Simulation summary

Crystal; Case; Functional; Remark; log10 of the equilibrium fractional coverage of the molecular (non-dissociated) precursor state at 250 °C, ignoring its reactions
a-SiO2 with an OH site density of 4.1 sites/nm²; "trimethylaluminium adsorbed on a full inhibitor layer of (dimethylamino)trimethylsilane (bound by SiMe3(NMe2) + H* → SiC3H9* + C2H7N; 2.8 per nm²), less one molecule per cell,, 1.45 nm² cell, gas at 10 Pa"; transition-state theory on optB88-vdW//r²SCAN+rVV10; "not checked against measurements; one patch of a glass that a learned potential made; the slab has a lower form; with estimated vibrations"; -5.7